DFT results

Crystal & Space group & Case & Method & Remark & Result \\
\hline
Ti$_4$CP$_2$N & P$\bar{3}$m1, #164 & (11$\bar{2}$0) face, film thickness 6.3 Å & r²SCAN & - & mean nearest-neighbor separation 2.138 Å; vertical distance between the film's topmost and bottommost nuclei 5.341 Å; shortest interatomic distance 2.010 Å \\
CdKRbCsF$_5$ & Imm2, #44 & - & LDA & doubtful: it includes the strain energy of another functional's geometry & enthalpy of formation -2.7 eV/atom \\
Al$_2$CuPt$_2$Ti & P2/m, #10 & - & r²SCAN & - & shortest interatomic distance 2.332 Å \\
CaBa$_2$SeO$_6$ & Fm$\bar{3}$m, #225 & Sb$_{\mathrm{Ca}}$, substituted fraction x = 1/4 & SCAN+rVV10 & doubtful: the moment doesn't fit the electron count, so bands are partly filled on this k-mesh & net μ$_{spin}$ per cell 0.555 μ_B; max. atomic spin moment m$_s$ 0.034 μ_B \\
RbK2Bi & P-6m2 & (11-20) surface, 12.4 Å film & HISS+SOC & - & conduction band minimum below the vacuum level 2.3 eV \\
scandium(III) selenide & - & Y$_{\mathrm{Sc}}$ in a sheet, substituted fraction x = 1/14 & GGA-PBEsol & - & conduction band minimum below the vacuum level 4.9 eV \\
Eu$_2$PI & R$\bar{3}$m, #166 & neutral Vac$_{\mathrm{I}}$, 28-atom supercell & HSEsol & - & net μ$_{spin}$ per cell 99 μ_B; max. atomic spin moment m$_s$ 6.932 μ_B \\
Ti$_3$SiO$_8$ & P3m1, #156 & - & vdW-DF-C09 & doubtful: it includes the strain energy of another functional's geometry & alloy formation enthalpy from the P63/mmc parent compounds SiO$_2$ and TiO$_2$ -2.007 meV per atom \\
hcp Hf & P63/mmc & (0001) surface, 10.0 Å film & GGA-PBEsol & - & DOS within ~0.2 eV of E$_F$ 1.274 states/eV per atom \\
GeSbTe$_3$ & - & S$_{\mathrm{Te}}$ (next to 1 Ge and 2 Sb) in a sheet, with 16.7% sulfur & r²SCAN & - & lattice constant a 4.011 Å; cell parameter along the b axis 7.134 Å; separation of the outermost nuclei along the surface normal 7.394 Å; ⟨d$_{NN}$⟩ (dopant site, 3-fold coordination) 2.619 Å; per-atom area change ΔA/A$_0$ -2.031 % \\
YB$_2$C$_2$ & I4/mcm, #140 & (101) face, film thickness 8.5 Å & PET-OMAD-S (machine-learned potential) & - & specific surface energy 1.8 J/m2 \\
Sc5TiIn6 & Immm & (001) surface, 6.6 Å film & vdW-DF & - & DOS within ~0.2 eV of E$_F$ 1.104 states/eV per atom; spin polarisation near the Fermi level 13.81 %; max. atomic spin moment m$_s$ 1.217 μ_B \\
Co$_3$Ti & - & slab model of the (0001) surface, thickness t ≈ 8 Å & WC & - & DOS within ~0.2 eV of E$_F$ 1.140 states/eV per atom; spin polarisation near the Fermi level -44.80 %; max. atomic spin moment m$_s$ 1.323 μ_B \\
AuPdSrAs$_2$ & P4/nmm, #129 & - & LDA & - & DOS within ~0.2 eV of E$_F$ 0.307 states/eV per atom \\
potassium orthostannate & P$\bar{1}$, #2 & - & HSE & - & computed maximum bandgap in the neighbourhood of the Fermi energy 3.991 eV; computed gap between the highest occupied and lowest unoccupied levels 3.991 eV \\
VWO$_4$ & Pmn2$_1$, #31 & (100) face, film thickness 7.0 Å & r²SCAN & - & specific surface energy 1.6 J/m2 \\
AlTa$_2$Zr$_3$C$_2$ & P3m1, #156 & neutral Vac$_{\mathrm{Zr}}$ (site 3 of 3), 32-atom simulation cell, with respect to the elemental phases & r²SCAN+rVV10+SOC & - & formation energy 4.7 eV \\
MgSr$_8$Ba$_2$ & C2/m, #12 & (001) face, film thickness 8.7 Å & HSE12s & doubtful: it includes the strain energy of another functional's geometry & specific surface energy 0.4 J/m2 \\
RuIr & P-3m1 & (10-10) surface, 9.4 Å film & r²SCAN & - & vacuum work function 5.1 eV \\
Ga$_5$InMg$_6$ & C2/m, #12 & - & LDA & doubtful: it includes the strain energy of another functional's geometry & enthalpy of formation -0.1 eV/atom \\
Pt$_4$Fe & I4/m, #87 & (110) face, film thickness 8.7 Å & r²SCAN & - & computed VBM–CBM gap 0.0 eV \\
CdPb$_5$S$_6$ & C2/m, #12 & - & LDA & - & G$_{VRH}$ 32.13 GPa; Young's modulus (Voigt–Reuss–Hill average) 83.15 GPa; Hill-averaged Poisson ratio 0.294; longitudinal acoustic velocity (polycrystalline average) 3.802 km s⁻¹; speed of sound (shear waves, polycrystal) 2.054 km s⁻¹ \\
Cr$_2$WTa & P4/mmm, #123 & - & r²SCAN+rVV10 & - & enthalpy of formation 0.1 eV/atom \\
Co$_5$V$_2$Ta & I4/mmm, #139 & (100) face, film thickness 3.6 Å & MACE-MPA-0 (machine-learned potential) & - & specific surface energy 2.5 J/m2 \\
ordered Hg$_{0.5}$Zn$_{0.5}$S$_{0.75}$Se$_{0.25}$ & Pm, #6 & neutral Vac$_{\mathrm{Zn}}$ (next to 3 S and 1 Se), 32-atom simulation cell, with respect to the elemental phases & mBEEF & doubtful: it includes the strain energy of another functional's geometry & formation energy 3.6 eV \\
TaHf$_5$C$_2$ & P3m1, #156 & neutral H$_{\mathrm{i}}$, 32-atom simulation cell, with respect to the elemental phases & HSE & doubtful: it includes the strain energy of another functional's geometry & formation energy -0.9 eV \\
Sn$_2$NiCu$_3$Ag$_2$ & Pmm2, #25 & neutral Cu$_{\mathrm{Sn}}$ (site 1 of 2), 32-atom simulation cell, with respect to the elemental phases & r²SCAN & - & formation energy 0.5 eV \\
ordered PbS$_{0.2}$Se$_{0.4}$Te$_{0.4}$ & C2/m, #12 & (010) face, film thickness 4.4 Å & optPBE-vdW & - & ionization potential 4.8 eV \\
In$_2$AgCuSb$_2$S$_8$ & Imm2, #44 & - & PET-OMat-S (machine-learned potential) & - & K$_0$ 62 GPa \\
Ga$_3$Ni$_2$Co & P4/mmm, #123 & Pt$_{\mathrm{Co}}$, substituted fraction x = 1/4 & r²SCAN & - & DOS within ~0.4 eV of E$_F$ 0.386 states/eV per atom; spin polarisation near the Fermi level -9.19 %; net μ$_{spin}$ per cell 3.976 μ_B; max. atomic spin moment m$_s$ 1.254 μ_B \\
FeN2 & Pnnm & (010) surface, 9.1 Å film & PBEsol+DMFT & - & largest long-lived d-shell local moment in the paramagnetic state 0.815 μ_B; max. instantaneous d moment 1.944 μ_B; m*/m$_{band}$ 1.927 \\
ZnPbSeTe & P3m1, #156 & two-dimensional (2D) nanosheet, 3 ML & r²SCAN+D3(BJ) & doubtful & conduction band minimum below the vacuum level 4.5 eV \\